non-crystalline Hf-W-O (cation ratio Hf:W = 72:28) by r2SCAN with HSE06's shift (remark: a learned potential made the glass) → theoretical optical band gap (Tauc) 4.236 eV, refractive index at a wavelength of 633 nm 2.043